hafnium tungsten silicide (Hf₂WSi₂) [P4/mbm, tetragonal], (1 0 0)-oriented surface, thickness t = 9.9 Å
functional: HSE06
E_vac − EF: 4.12 eV

La3FeC3 [Cmcm], (001) surface, 5.4 Å film
functional: r2SCAN
remark: doubtful
E_vac − EF: 2.61 eV

BaMg2O3 [Immm], Br substituting for O (6-fold site), 3.7% Br
functional: LDA
theoretical widest gap in the density of states around EF: 3.103 eV
theoretical gap between the highest occupied and lowest unoccupied levels: 0.000 eV

orthorhombic lanthanum titanium trioxide, O-site Br (4-fold site), substitution level 1/24
functional: PBEsol
DOS within ~0.4 eV of EF: 0.485 states/eV per atom

intermetallic Pt₉CuZn₂ [P4/mmm, tetragonal], Zn-site Au, 25% Au-doped
functional: PBEsol
DOS within ~0.4 eV of EF: 0.828 states/eV per atom

GaAl₃PAs₃ [Amm2, orthorhombic], As-site Ge (next to 4 Al), substitution level 1/18
functional: HSE06
theoretical widest gap in the density of states around EF: 1.718 eV
theoretical gap between the highest occupied and lowest unoccupied levels: 0.000 eV

Mg₃Lu₂ScN₃O₃ [C2/m, monoclinic]
functional: PBEsol
volume per atom: 11.3 Å^3/atom

manganese disulfide [P6₃mc, hexagonal], two-dimensional (2D) nanosheet, thickness of 2 layers
functional: MS1
maximum local spin moment: 2.904 μB

indium gallium aluminum antimonide (InGa₄AlSb₆) [P2, monoclinic], neutral interstitial In, vs. pure elements, 24 atoms/cell
functional: TM
remark: doubtful: it includes the strain energy of another functional's geometry
formation energy: 1.65 eV

TaMo2C [P63/mmc]
functional: r²SCAN+SOC
formation energy from the elements: -0.05 eV atom⁻¹

intermetallic CaMg₂Pt [Pnma, orthorhombic]
functional: r²SCAN+SOC
DOS within ~0.4 eV of EF: 0.455 states/eV per atom

NiI3 [R-3], sheet, 1 layer
functional: r²SCAN+D3(BJ)
remark: doubtful: the cells may differ in a second way, such as a distortion that only some of them made, so their differences needn't come from the stated change
DOS within ~0.2 eV of EF: 0.784 states/eV per atom

2H-zinc sulfide, Zn-site Na, substitution level 1/18
functional: HSE06
remark: doubtful: it includes the strain energy of another functional's geometry
substitution energy: 2.00 eV

Sc3InGaN5 [Imm2], (010) surface, 9.0 Å film
functional: r²SCAN+rVV10
ionization potential (IP): 4.21 eV

Ni3In [P63/mmc], (0001) surface, 10.4 Å film
functional: LDA
remark: doubtful: it includes the strain energy of another functional's geometry
specific surface energy: 1.95 J/m²

Sb₆Se₄Te₅ [C2/m, monoclinic], two-dimensional (2D) nanosheet, thickness of 2 layers
functional: HSE06+D3(BJ)
ionization potential (IP): 5.01 eV

niobium molybdenum germanide (NbMoGe₄) [C2/m, monoclinic], (1 0 0)-oriented surface, thickness t = 12.5 Å
functional: HSE03
DOS within ~0.2 eV of EF: 0.463 states/eV per atom

La₄SbSe₂S(1 1 0) surface [Imma, orthorhombic], thickness t = 12.2 Å
functional: r2SCAN
DOS within ~0.2 eV of EF: 0.543 states/eV per atom

Mg2Zn3S4Se [I-4m2], (100) surface, 3.9 Å film
functional: PBEsol
theoretical bandgap: 2.71 eV

intermetallic La₂NiGa₁₀ [I4/mmm, tetragonal]
functional: PBEsol
formation energy from the elements: -0.52 eV atom⁻¹

platinum tin sulfide (PtSnS) [Pca2₁, orthorhombic], neutral Xe at an interstitial site, vs. pure elements, 24 atoms/cell
functional: PET-OMat-S (machine-learned potential)
formation energy: 8.56 eV

intermetallic Ti₃Pd₂Al₂ [R-3m, rhombohedral], neutral antisite Al on the Ti sublattice (next to 6 Al, 4 Pd and 4 Ti), vs. pure elements, 28 atoms/cell
functional: HSE06
remark: doubtful: it includes the strain energy of another functional's geometry
formation energy: 0.11 eV

intermetallic Sr₃Zn₂Sn₄(1 1 0) surface [C2/m, monoclinic], thickness t = 8.7 Å
functional: LDA
DOS within ~0.2 eV of EF: 0.478 states/eV per atom

intermetallic Ta₃W₃Mo [R3m, rhombohedral], Mo-site Cr, substitution level 1/4
functional: PBEsol
DOS within ~0.4 eV of EF: 0.593 states/eV per atom